DFT results

MVS run on cubic perovskite FeSrO3 (remark: doubtful) finished: N(E) within ~0.4 eV of E_F = 0.148 states/eV per atom, spin polarisation of the electronic states near the Fermi level = 28.39 %
SevenNet-l3i5 (machine-learned potential) run on ordered Ba0.75Ca0.25Te (space group No. 65), neutral Ca self-interstitial, 32-atom cell, from the pure elements finished: defect formation energy = 0.12 eV
r²SCAN run on WRh3 (space group P63/mmc), La substituting for W, 1 in 6 finished: N(E) within ~0.4 eV of E_F = 0.703 states/eV per atom
r2SCAN+rVV10 run on Bi2SrLi4 (space group No. 166), neutral Li monovacancy (6-fold site), 49-atom cell, from the pure elements finished: defect formation energy = 1.39 eV
PET-MAD-S 1.6 (machine-learned potential) run on RuSeTe (space group P213) finished: V/N = 20.1 Å^3/atom
B1WC run on Sr2HgGe (space group Fm-3m), neutral Ar interstitial, 32-atom cell (remark: doubtful) finished: calculated largest spacing between adjacent energy levels near the Fermi level = 0.315 eV, calculated highest occupied to lowest unoccupied eigenvalue gap = 0.315 eV
PBE0 run on AlGa4P2Sb3 (space group No. 8) finished: calculated largest spacing between adjacent energy levels near the Fermi level = 0.823 eV, calculated highest occupied to lowest unoccupied eigenvalue gap = 0.823 eV
PET-MAD-S 1.6 (machine-learned potential) run on FrCuO (space group Cmcm), (100) surface, 9.1 Å film finished: surface energy σ = 0.27 J/m^2
PBEsol run on SmOF (space group No. 62), (010)-oriented surface, 3.7 Å film finished: highest spin moment of any atom = 4.907 μ_B
DD-r2SCANH run on ordered CsCl0.75Br0.25 (space group No. 65), Cl-site I (site 2 of 2), 1 in 12 finished: calculated largest spacing between adjacent energy levels near the Fermi level = 7.255 eV, calculated highest occupied to lowest unoccupied eigenvalue gap = 7.255 eV
SevenNet-0+D3(BJ) (machine-learned potential) run on Pt2TiZrSi2 (space group No. 115), neutral Si monovacancy (site 2 of 2), 48-atom cell, from the pure elements finished: defect formation energy = 2.45 eV
HSE06 run on Cd4OS3 (space group No. 31) finished: V/N = 23.0 Å^3/atom
PET-OMAD-S (machine-learned potential) run on ordered Hg0.5Zn0.5S (space group No. 33) finished: K_0 = 67 GPa
r2SCAN+D3(BJ) run on TaZr2Te6 (space group No. 12) finished: formation energy = -0.82 eV per atom
PBEsol run on Ag2LaMg (space group No. 194), (10-10)-oriented surface, 12.5 Å film finished: E_vac − E_F = 3.13 eV
HSE06 run on cubic perovskite NbBaO3, O-site Cl, 1 in 24 (remark: doubtful) finished: N(E) within ~0.4 eV of E_F = 0.232 states/eV per atom